Simulation summary

PET-OMat-S+D3(BJ) (machine-learned potential) run on ScInN2 (R-3m), -1.6% biaxial strain in the (0001) plane finished: energy relative to the unstrained structure = 8.079 meV atom⁻¹, average in-plane normal stress (+ tensile, − compressive) = -6.968 GPa
MACE-MPA-0 (machine-learned potential) run on Na2Ti2Sb2O (I4/mmm), (001) plane strained biaxially by +2.4% finished: energy relative to the unstrained structure = 9.848 meV atom⁻¹, average in-plane normal stress (+ tensile, − compressive) = 3.054 GPa
DFT (PBEsol) run on SiGe3 (P3m1), (0001) plane strained biaxially by +1.5% finished: energy relative to the unstrained structure = 5.414 meV atom⁻¹, average in-plane normal stress (+ tensile, − compressive) = 2.539 GPa
PET-OMat-S (machine-learned potential) run on BiSb3Te6, nanosheet, +0.5% in-plane biaxial strain finished: energy relative to the unstrained structure = 0.337 meV atom⁻¹, average in-plane stress (tensile positive) = 0.321 N/m